Simulation summary

r2SCAN gives the point defect V<sub>Zr</sub><sup>×</sup> (site 2 of 3) in ordered Hf<sub>0.625</sub>Zr<sub>0.375</sub>C [P3m1, No. 156] (48-atom cell) a near-Fermi-level density of states (DOS, window half-width ≈ 0.4 eV) of 0.241 states/eV per atom. PBEsol gives the (0 1 0) facet of Ga<sub>5</sub>PAs<sub>3</sub>Sb [Cm, No. 8] (8.1 Å film) a calculated electronic band gap of 0.9 eV. optB86b-vdW predicts that the point defect Bi<sub>Hf</sub> in ScHf<sub>2</sub>N<sub>3</sub> [P-3m1, No. 164] (1 in 8) has a near-Fermi-level density of states (DOS, window half-width ≈ 0.4 eV) of 0.257 states/eV per atom. LDA gives the point defect Mo<sub>Ag</sub> in wurtzite-stannite Ag<sub>2</sub>HgSnSe<sub>4</sub> (1 in 8) (remark: doubtful: it includes the strain energy of another functional's geometry) an energy of substitution of 1.9 eV. HSE06 predicts that a neutral Ru-on-La antisite (4-fold site) in La5Ru3Ga2 [I213] (40-atom cell, from the pure elements) (remark: doubtful: it includes the strain energy of another functional's geometry) has an E<sub>form</sub> of 2.4 eV. LDA predicts that a neutral Sn vacancy in Cs2Sn2O3 [R-3m] (28-atom cell, from the pure elements) (remark: doubtful: it includes the strain energy of another functional's geometry) has an E<sub>form</sub> of 3.6 eV. PBEsol predicts that CaSn<sub>2</sub>Te<sub>3</sub> [P-3m1, No. 164] has a lowest Γ-point phonon frequency excluding acoustic modes (imaginary reported as negative) of 54.17 cm^-1. r2SCAN+D3(BJ) predicts that a sheet of ordered HfS<sub>1.5</sub>Se<sub>0.5</sub> [P2<sub>1</sub>/m, No. 11] (3 layers) has a cleavage energy of 0.3 J/m^2. HSE06 gives a (100) film of Fe<sub>3</sub>Pt (about 7 Å thick) a near-Fermi-level density of states (DOS, window half-width ≈ 0.2 eV) of 0.246 states/eV per atom, a spin polarization near the Fermi level of -14.18 % and a largest single-site spin moment (m<sub>max</sub>) of 3.415 μ_B. SevenNet-0 (machine-learned potential) gives Y2Sc4AlIn3N10 [C2] an E<sub>form</sub> of -1.1 eV per atom. LDA predicts that the (010) surface of Cd2ZnS2Te [Cm] (6.2 Å film) has a calculated E<sub>g</sub>^dir of 1.679 eV. r2SCAN predicts that the (0 0 1) facet of Ti<sub>4</sub>MnSe<sub>8</sub> [F-43m, No. 216] (15.5 Å film) has a magnetic moment per atom of 0.5 Bohr magnetons per atom.